Computed values

| Compound | Theory | Result |
|---|---|---|
| the gas-phase protolysis RuH2(PF3)4 + HCl → RuHCl(PF3)4 + H2 | ωB97X-D3(BJ) | d(Ru-H) for the reacting bond of reactant 1 1.63 Å; MBO of the reacting Ru–H bond in reactant 1 0.80; Hirshfeld charge of Ru in the first reactant -0.03 e; length of the hydrogen–chlorine bond that reacts in the second reactant 1.28 Å; Mayer bond order of the reacting H-Cl bond in the second reactant 0.99 |
| gas-phase reaction Ru(C2H5)Cp(CO)2 + GeH4 → RuHCp(CO)2 + GeH3CH2CH3 | ωB97X-D3(BJ) | Ru-H bond length in the first product (bond formed by the reaction) 1.58 Å; Mayer bond order (MBO) of the newly formed Ru–H bond in the first product 0.82; q_Hirshfeld(Ru) in product 1 0.26 e; r(Ge–C) for the bond formed in the second product 1.95 Å; Ge-C Mayer BO (bond formed, product 2) 1.02; Hirshfeld charge at the Ge center of the second product 0.27 e |